Calculated properties

[PET-OMat-S (machine-learned potential)] CdHgSeTe (P3m1): atomic volume = 33.5 A^3/atom
[r²SCAN] AuNi4 (R-3m, no. 166) (remark: without LO-TO splitting): top zone-centre optical mode = 280 1/cm
[HSE] CrV3 (P4/mmm, no. 123): formation energy = 0.21 eV per atom
[GGA-PBEsol] LuH2S2Cl (P21/m): B0 = 25 GPa
[GGA-PBEsol] AlPtCaSr (R3m, no. 160): softest optical mode frequency at q = 0 (negative if unstable) = 78.12 1/cm, 300 K lattice-scattering resistivity in the basal plane = 31.38 μΩ cm, phonon resistivity ρph parallel to c at T = 300 K = 41.79 μΩ cm, electron-phonon mass enhancement parameter λ = 0.623, electronic mean free path at T = 300 K = 5.249 nm
[r²SCAN] Al3AgAs2Te2 (P-4m2, no. 115), -1.6% biaxial strain parallel to (100): softest optical mode frequency at q = 0 (negative if unstable) = 30.48 1/cm
[HSE03] GaLiTe2 (P3m1, no. 156), fixed LiAlTe2 cell: computed Eg = 0.18 eV; vs experimental value: unstrained GaLiTe2 (chalcopyrite, I-42d): band gap 2.31 eV
[HSE06+D3(BJ)] Ti4HfS4Se6 (P3m1, no. 156) (remark: without LO-TO splitting): top zone-centre optical mode = 399 1/cm